Computed values

When V2O3F [Imma] is calculated with HSE06+D3, the theoretical bandgap is 2.2 eV.
When tolovkite (IrSbS) [P213] is calculated with G0W0 from r²SCAN (with r²SCAN's spin-orbit coupling added), the theoretical spin-orbit-corrected G0W0 minimum direct gap is 2.06 eV and the theoretical G0W0+SOC direct–fundamental gap difference is 0.15 eV.
We ran r2SCAN meta-GGA on SrRh4BiAs2 [P4/mmm] and found that its net spin moment is 0.0 μB per atom.
We ran r2SCAN meta-GGA on K₄CuNiS₄ [I222] and found that its net spin moment is 0.0 μB per atom.
When KCu₄S₃ [P6₃/mmc] is calculated with r2SCAN meta-GGA, the mass density is 4.66 g/cm^3, the energy relative to the most stable decomposition products is 29 meV atom⁻¹, the cohesive energy is 3.66 eV per atom and the electronic DOS g(EF) is 0.50 per eV per atom. As measured, KCu4S3 (tetragonal, P4/mmm) has a density of 4.565 g/cm³ (X-ray density).
When Th(CO3)2 [C2/c] is calculated with r²SCAN+rVV10, the mass density is 5.62 g/cm^3 and the cohesive energy is 6.64 eV per atom.
When W₃Mo₂Te₆Cl₆ [P31m] is calculated with r²SCAN+rVV10, the formation enthalpy is -0.6 eV per atom.
When Cu₂MgO₂ [P4₁2₁2] is calculated with HSE06 hybrid DFT, the formation enthalpy is -1.3 eV per atom.
When KBeAsO₄ [P6₃] is calculated with r2SCAN meta-GGA, the formation enthalpy is -2.1 eV per atom.
When KPdCrF₆ [C2] is calculated with r²SCAN+U, the net spin moment is 0.1 μB per atom.
When Na2S2O6 [C2/m] is calculated with DFT (PBE), the mass density is 2.48 g/cm^3, the energy relative to the most stable decomposition products is 29 meV atom⁻¹ and the cohesive energy is 4.27 eV per atom.
We ran r²SCAN+rVV10 on K2NiF4-type Sr₂ZrO₄ and found that its mass density is 5.11 g/cm^3, its energy relative to the most stable decomposition products is 39 meV atom⁻¹ and its cohesive energy is 6.48 eV per atom.